DFT results

trigonal InGaSeTe (#156) / HISS / calculated lowest direct band-gap energy E_dir: 0.941 eV
tetragonal Hg₂STe(110) surface (#122), 6.6 Å film / N12-SX / calculated lowest direct band-gap energy E_dir: 1.499 eV
TaOsSb (F-43m), (110) surface, 10.9 Å film / HSEsol / calculated lowest direct band-gap energy E_dir: 0.450 eV
orthorhombic Cu₂CdSiS₂Se₂(110) surface (#42), 8.3 Å film / HISS / calculated lowest direct band-gap energy E_dir: 1.546 eV